Simulation summary

PBEsol gives a (112̄0) surface slab of TlLi₂AsI₆ (about 11 Å thick (on the ordered crystal's own axes), with Cl for the outermost I) (remark: doubtful: a label or description may not fit the structure that was computed) a calculated band gap of 1.79 eV. r²SCAN gives a (001)-oriented surface of monoclinic Mo₂V [C2/m, monoclinic] (4.4 Å film) a mean distance to the nearest neighbour of 2.494 Å, a distance between the film's outermost nuclei of 2.030 Å and a shortest distance between two atoms of 2.494 Å. PET-MAD-S 1.6 (machine-learned potential) gives a (101̄0)-oriented surface of rhombohedral RuTi₄ [R3̄m, rhombohedral] (8.9 Å film) a surface energy of 2.52 J/m². PBEsol predicts that the P_N defect in orthorhombic FeN₂ [Pnnm, orthorhombic] (1 in 16) has a lattice constant a of 3.885 Å, a lattice constant b of 4.644 Å, a lattice constant c of 2.549 Å, a mean distance from the doped site to its nearest neighbour of 1.636 Å and a change in volume per atom of 4.250 %. vdW-DF2 predicts that a (110)-oriented surface of tetragonal PdPtCo₂ [P4/mmm, tetragonal] (9.3 Å film) has a work function of 5.30 eV. HSE06+D3 gives a sheet of Ti2PdS6 [P-1] (2 layers) a calculated band gap of 1.06 eV. HSE06 predicts that the Te_Cl defect (site 1 of 2) in tetragonal ordered RbCl₀.₇₅Br₀.₂₅ [I4/mmm, tetragonal] (1 in 15) has a lattice constant a of 6.795 Å, a lattice constant c of 13.58 Å, a mean distance from the doped site to its 6 nearest neighbours of 3.570 Å and a change in volume per atom of 2.157 %. Measurements on La2Si2O7 (phase not stated) find a refractive index of 1.762 (at 589 nm, greatest principal value). r²SCAN gives La2Si2O7 [P43212] a mean electronic relative permittivity of 3.347, a long-wavelength refractive index (mean over directions) of 1.829 and a birefringence (extraordinary less ordinary index) of -0.041. HSE06 predicts that the Cᵢ⁰ defect in tetragonal SnTi₈ [I4/mmm, tetragonal] (27-atom cell) has a density of states within about 0.4 eV of the Fermi level of 0.704 states/eV per atom. r²SCAN gives tetragonal SnZn₃Pt₄Ca₂ [P4̄m2, tetragonal] a density of states within about 0.4 eV of the Fermi level of 0.348 states/eV per atom. PBEsol+DMFT gives the Al_Mo defect in D019 Co₃Mo (25% Al) a largest lasting moment of a d shell in the paramagnet of 0.300 μB and a largest instantaneous moment of a d shell of 1.772 μB. HSE06 gives the Si_Ga defect (site 1 of 2) in tetragonal Al₂Ga₄P₃As₃ [P4̄m2, tetragonal] (1 in 16) (remark: doubtful) a substitution energy of 1.81 eV. HSEsol+SOC gives a (001)-oriented surface of orthorhombic Al₆Au₂Pd [Immm, orthorhombic] (12.6 Å film) (remark: doubtful: it includes the strain energy of another functional's geometry) a surface energy of 1.39 J/m². PBEsol predicts that Ca6YSe8 [Fm-3m] has a density of states within about 0.4 eV of the Fermi level of 0.378 states/eV per atom. GAM predicts that monoclinic GaAlIn₃PAs₄ [C2, monoclinic] has a calculated band gap of 0.53 eV. PBEsol gives the V_La⁰ defect (next to 8 Cu and 4 Pd) in orthorhombic Cu₃PdLa₂ [Fmmm, orthorhombic] (36-atom cell) a density of states within about 0.4 eV of the Fermi level of 0.588 states/eV per atom. LDA predicts that a sheet of VSe2 [P-6m2] (4 layers) has a calculated band gap of 0.00 eV. PET-OMat-S (machine-learned potential) predicts that tetragonal Ni₃Rh₄Ge [I4/mmm, tetragonal] has a bulk modulus of 209 GPa. HISS predicts that a (001)-oriented surface of monoclinic MoV₁₀ [C2/m, monoclinic] (5.6 Å film) has a work function of 3.80 eV. HISS predicts that In2Al3Sb5 [I-4m2] has a calculated smallest direct gap of 1.730 eV and a hole mass (harmonic mean over directions) of 0.175 m_e. r²SCAN predicts that Au3Ag7 [C2/m] has a density of states within about 0.2 eV of the Fermi level of 0.264 states/eV per atom. PBEsol predicts that the V_Ga⁰ defect in hexagonal Ga₂CuMg₆ [P6̄2m, hexagonal] (27-atom cell, from the pure elements) (remark: doubtful) has a formation energy of 0.88 eV. r²SCAN gives the Re_Ru defect in rhombohedral RuLaCa₂O₆ [R3̄, rhombohedral] (1 in 4) (remark: doubtful) a calculated widest gap near the Fermi level of 0.870 eV and a calculated gap between filled and empty levels of 0.000 eV. HISS gives Na2TlSbI6 [R3] a calculated widest gap near the Fermi level of 2.647 eV and a calculated gap between filled and empty levels of 2.647 eV.